Calculations on a neutral Y monovacancy in ordered Cs<sub>0.5</sub>Rb<sub>0.5</sub>YSe<sub>2</sub> (space group #187) (supercell size: 32 atoms, reference: pure elements) with DFT-LDA (remark: doubtful: it includes the strain energy of another functional's geometry) yield a formation energy of 8.69 eV. With r²SCAN, we obtain for neutral antisite Nb on the Ta sublattice in TaNb<sub>3</sub>W<sub>2</sub>C<sub>3</sub> (space group #156) (supercell size: 36 atoms, reference: pure elements) a formation energy of 0.16 eV. With DFT-LDA, we obtain for a neutral Ga monovacancy (site 5 of 8) in ordered GaP<sub>0.125</sub>As<sub>0.5</sub>Sb<sub>0.375</sub> (space group #8) (supercell size: 32 atoms, reference: pure elements) (remark: doubtful: it includes the strain energy of another functional's geometry) a formation energy of 2.37 eV. Calculations on a neutral In monovacancy (site 2 of 3) in Rh<sub>5</sub>In<sub>7</sub> (space group #107) (rhodium-rich, 36 atoms/cell) with PET-OMAD-S (machine-learned potential) yield a formation energy of 1.83 eV.